Computed values

When CaZrPd4P4 [C2/m] (+1% biaxial strain in the (100) plane, other dimensions held) is calculated with r²SCAN, the mean NN distance is 2.446 Å, the shortest center-to-vertex distance in the Ca coordination polyhedron is 3.120 Å and the largest Ca–ligand distance in the first coordination shell is 3.250 Å.

When SnSi6Ge7 [R3m] (+2% uniaxial strain along [0001], other dimensions held) is calculated with GGA-PBEsol, the mean NN distance is 2.434 Å, the shortest center-to-vertex distance in the Ge coordination polyhedron is 2.406 Å and the largest Ge–ligand distance in the first coordination shell is 2.675 Å.

When Cd2SSe [#166] (with the lattice vectors of Hg2SSe) is calculated with GGA-PBEsol, the mean NN distance is 2.771 Å and the ⟨dNN⟩ (Cd site, 6-fold coordination) is 2.789 Å.

When smithsonite (zinc carbonate) [#167] (under biaxial strain of +1.6% in the (0001) plane, other dimensions fixed) is calculated with r²SCAN, the mean NN distance is 1.459 Å, the shortest center-to-vertex distance in the C coordination polyhedron is 1.289 Å and the largest C–ligand distance in the first coordination shell is 1.289 Å.

When t-selenium (under biaxial strain of +1.6% in the (10-10) plane, other dimensions fixed) is calculated with PBE+D3(BJ) (remark: doubtful: the result may have an error that comes from the set-up or the analysis), the mean NN distance is 2.445 Å.

We ran GGA-PBE on a sheet of tin(II) selenide (ε_biax = +4.8% in plane) and found that its mean NN distance is 2.708 Å, its vertical distance between the top and bottom atoms is 2.738 Å, its shortest center-to-vertex distance in the Sn coordination polyhedron is 2.708 Å and its largest Sn–ligand distance in the first coordination shell is 3.553 Å.

We ran GGA-PBE on platinum cobalt boride (PtCoB2) [#31] (with the lattice vectors of FeCoB2) and found that its mean NN distance is 1.919 Å and its ⟨dNN⟩ (Pt site, 7-fold coordination) is 2.246 Å.

We ran GGA-PBE on FH6NaO6Se [#146] (with the lattice vectors of NaH6TeO6F) and found that its mean NN distance is 1.187 Å and its ⟨dNN⟩ (Se site, 6-fold coordination) is 1.830 Å.

We ran GGA-PBEsol on copper indium scandium oxide (Cu4In3ScO8) [#12] (with the lattice vectors of Cu4In3AlO8) and found that its mean NN distance is 1.885 Å and its ⟨dNN⟩ (Sc site, 6-fold coordination) is 2.093 Å.

We ran LDA on niobium dioxide [#205] (with the lattice vectors of RuO2) and found that its mean NN distance is 1.957 Å and its ⟨dNN⟩ (Nb site, 6-fold coordination) is 1.957 Å.

When a sheet of GeSSe (ε_biax = +3% in plane) is calculated with GGA-PBEsol, the mean NN distance is 2.498 Å, the vertical distance between the top and bottom atoms is 2.839 Å, the shortest center-to-vertex distance in the S coordination polyhedron is 2.472 Å and the largest S–ligand distance in the first coordination shell is 2.472 Å.

When ZrCl4 [P2/c] (+2.4% uniaxial strain along [100], other dimensions held) is calculated with PBE+D3(BJ), the mean NN distance is 2.397 Å, the shortest center-to-vertex distance in the Zr coordination polyhedron is 2.327 Å and the largest Zr–ligand distance in the first coordination shell is 2.679 Å.

We ran rev-vdW-DF2 on Cr2O6PbSi [#99] (with the lattice vectors of PbCr2GeO6) and found that its mean NN distance is 1.903 Å and its ⟨dNN⟩ (Si site, 4-fold coordination) is 2.110 Å.

We ran r²SCAN on N4NbO4Ta3 [#8] (under biaxial strain of +3% in the (001) plane, other dimensions fixed) and found that its mean NN distance is 1.964 Å, its shortest center-to-vertex distance in the Ta coordination polyhedron is 1.916 Å and its largest Ta–ligand distance in the first coordination shell is 2.510 Å.

When sodium nickel titanium oxide (Na2NiTiO4) [#10] (under biaxial strain of +1.5% in the (100) plane, other dimensions fixed) is calculated with GGA-PBE, the mean NN distance is 2.111 Å, the shortest center-to-vertex distance in the Ti coordination polyhedron is 1.969 Å and the largest Ti–ligand distance in the first coordination shell is 2.047 Å.

When Be2Hf2AlSb [P-6m2] (+1.6% biaxial strain in the (0001) plane, other dimensions held) is calculated with LDA, the mean NN distance is 2.483 Å, the shortest center-to-vertex distance in the Hf coordination polyhedron is 2.856 Å and the largest Hf–ligand distance in the first coordination shell is 2.941 Å.